Computed values

According to DFT-r2SCAN, calcium on the hafnium site neighboring tin on the hafnium site (Ca_Hf–Sn_Hf) in monoclinic hafnium dioxide (charge -2, atom: Sn with 6 O at 1.97 to 2.15 Å, part of the defect) has a Sn Bader charge q (ground state) of 2.54 e.